First-principles data

We ran HSE06 on Ga₅AlP₅As (P3m1) and found that its formation energy is -0.53 eV per atom.